First-principles data

HSE06 on r²SCAN geometries predicts that an O atom (bonded to 1 In, 1 Ga and 1 Zn; 2.62 Å from the defect) at an O vacancy holding one H (charge -1; as H on metal; the missing O was bonded to 2 Ga and 1 Zn; nearest metals In at 2.0 Å, In at 2.1 Å, In at 2.4 Å, Ga at 2.8 Å and Ga at 3.5 Å) in amorphous InGaZnO4 (remark: such values missed their lab check; a learned potential made the glass; it may ionize in a larger cell; metals trap two of the electrons, and in HSE06 such forms are almost never as stable as charge +1) has a ¹⁷O quadrupolar coupling constant C_Q of 6.35 MHz. LAK on r²SCAN geometries gives an O atom (bonded to 2 In and 2 Zn; 2.73 Å from the defect) at an O vacancy holding one H (charge +1; as H on metal; the missing O was bonded to 4 In; nearest metals In at 2.0 Å, In at 2.3 Å, In at 2.4 Å, In at 2.4 Å and In at 3.4 Å) in amorphous phase of In-Ga-Zn-O with 3:1:2 cation stoichiometry (remark: such values missed their lab check; a learned potential made the glass; the structure isn't a minimum in HSE06; includes a lasting rearrangement of the glass) a ¹⁷O quadrupolar coupling constant C_Q of -1.50 MHz. r²SCAN with semicore states gives an O atom (bonded to 1 In and 3 Zn at 1.98 to 2.16 Å) in amorphous In-Ga-Zn oxide (In:Ga:Zn = 4:2:3) (defect-free, quenched sample 4) (remark: such values missed their lab check; a learned potential made the glass; the sign means little, as η is near 1) a ¹⁷O quadrupolar coupling constant C_Q of 2.27 MHz. HSE06 on r²SCAN geometries gives an O atom (bonded to 1 Ga and 3 Zn; 2.61 Å from the defect) at interstitial H (charge -1; as H on metal; nearest metals Zn at 1.6 Å, Zn at 1.7 Å, Ga at 2.3 Å, Zn at 2.8 Å and In at 3.1 Å) in amorphous phase of In-Ga-Zn-O with 1:3:6 cation stoichiometry (remark: such values missed their lab check; a learned potential made the glass; usually not the lowest form at this charge) a ¹⁷O quadrupolar coupling constant C_Q of 2.99 MHz. HSE06 on r²SCAN geometries gives an O atom (bonded to 3 In and 1 Zn; 3.11 Å from the defect) at an O vacancy holding one H (charge -1; as H on metal; the missing O was bonded to 4 Zn; nearest metals Zn at 1.5 Å, Zn at 1.7 Å, In at 2.1 Å, Zn at 2.7 Å and Zn at 3.3 Å) in amorphous In-Ga-Zn oxide (In:Ga:Zn = 1:1:4) (remark: such values missed their lab check; a learned potential made the glass; it may ionize in a larger cell; metals trap two of the electrons, and in HSE06 such forms are almost never as stable as charge +1) a ¹⁷O quadrupolar coupling constant C_Q of -2.22 MHz. LAK on r²SCAN geometries predicts that an O atom (neighbours Ga at 1.84 Å (which has 4 O), Ga at 1.90 Å (3 O), In at 2.10 Å (5 O); 2.87 Å from the defect) at an O vacancy holding one H (charge -1; as H on metal; the missing O was bonded to 2 Ga and 1 Zn; nearest metals Zn at 1.7 Å, Ga at 1.8 Å, Ga at 2.6 Å, Zn at 2.9 Å and In at 3.2 Å) in amorphous phase of In-Ga-Zn-O with 2:1:2 cation stoichiometry (remark: such values missed their lab check; a learned potential made the glass; it may ionize in a larger cell; metals trap two of the electrons, and in HSE06 such forms are almost never as stable as charge +1; includes a lasting rearrangement of the glass) has a ¹⁷O quadrupolar coupling constant C_Q of 5.95 MHz and an EFG asymmetry parameter η of 0.35. LAK on r²SCAN geometries predicts that an O atom (bonded to 1 Ga and 3 Zn; 3.56 Å from the defect) at interstitial H (charge +1; as a hydroxyl; nearest metals Zn at 2.5 Å, Zn at 2.7 Å, Zn at 2.8 Å, Ga at 2.8 Å and Ga at 3.1 Å) in amorphous Ga-Zn oxide (Ga:Zn = 1:2) (remark: such values missed their lab check; a learned potential made the glass; includes a lasting rearrangement of the glass) has a ¹⁷O quadrupolar coupling constant C_Q of 1.88 MHz. LAK on r²SCAN geometries gives an O atom (bonded to 1 In, 1 Ga and 2 Zn; 3.17 Å from the defect) at an O vacancy holding two H (charge 0; as two H on metals; the missing O was bonded to 1 In, 2 Ga and 1 Zn; nearest metals Zn at 1.9 Å, Ga at 2.0 Å, In at 2.2 Å, Ga at 3.0 Å and Ga at 3.2 Å) in amorphous phase of In-Ga-Zn-O with 1:2:1 cation stoichiometry (remark: such values missed their lab check; a learned potential made the glass; includes a lasting rearrangement of the glass) a ¹⁷O quadrupolar coupling constant C_Q of 2.63 MHz.